1. TiAl (space group P4/mmm), L10 structure, in shear on (001) along [110], other stresses relaxed: r2SCAN (remark: run without spin, though a magnetic state lies lower at the highest stress; past the first instability in r2SCAN) distance between the Ti-Al neighbours that the load stretches most (at 21% shear strain) 3.139 Å, distance between the Ti-Al neighbours that the load stretches most (at 24.5% shear strain) 3.199 Å, distance between the Ti-Al neighbours that the load stretches most (at 28% shear strain) 3.259 Å